First-principles data

Calculations on a two-dimensional (2D) nanosheet of Sn4TiS5Se5 with HISS yield an E_vac − E_VBM of 6.80 eV.

With DFT-HSE06, we obtain for a neutral silicon-site vacancy (site 3 of 6) in Si5C (P-4m2) (C-rich environment, 48 atoms per supercell) (remark: doubtful: it includes the strain energy of another functional's geometry) a defect formation energy of 2.95 eV.

With DFT-r2SCAN, we obtain for PbFCl-type BaHCl an elastic constant C44 of 19.89 GPa, a ν_VRH of 0.273, a polycrystalline longitudinal sound velocity of 3.864 km/s, a shear sound speed (polycrystalline) of 2.159 km/s and a θD^el of 250.4 K.

Calculations on a neutral N vacancy (next to 3 Sc and 3 Ti) in Sc5Ti3N8 (R-3m) (32-atom cell) with DFT-PBEsol yield a mean density of states in a window of roughly ±0.4 eV centred on EF of 0.276 states/eV per atom.

Calculations on PtTiSe4 (C2/m) with HSE06+D3 yield an a-axis length of 24.69 Å, a cell parameter along the b axis of 3.601 Å, a lattice parameter c of 5.972 Å, a volumetric mass density of 7.157 g cm⁻³, an average nearest-neighbor distance ⟨dNN⟩ of 2.463 Å and a β angle of the conventional unit cell of 102.4 deg.

With OFR2, we obtain for BeMgSe2 (Cm) (remark: doubtful) an electron effective mass m* of 0.44 m_0.

Calculations on Cd2ZnMg3Se3Te3 (Cm) with DFT-PBEsol yield a volumetric mass density of 4.659 g cm⁻³, an average nearest-neighbor distance ⟨dNN⟩ of 2.587 Å, an a-axis length of 7.557 Å, a cell parameter along the b axis of 13.10 Å, a lattice parameter c of 7.509 Å and a β angle of the conventional unit cell of 109.5 deg.

Calculations on an InNiRhMg(110) slab (F-43m) (8.8 Å thick) with DFT-r2SCAN yield a workfunction of 4.38 eV.

Calculations on MoWS2Te2 (P-3m1) with rev-vdW-DF2 yield an E_f of -0.50 eV/atom.

With DFT-HSE06, we obtain for a neutral potassium self-interstitial in K2Rb2OBr2 (I4/mmm) (35-atom simulation cell) (remark: doubtful) a M_tot per cell of 1 μB.

With MACE-MPA-0 (machine-learned potential), we obtain for SrHOI (Pnma) an E_f of -2.02 eV/atom.

With OFR2, we obtain for Al6NiCu3 (Amm2) an E_f of -0.20 eV/atom.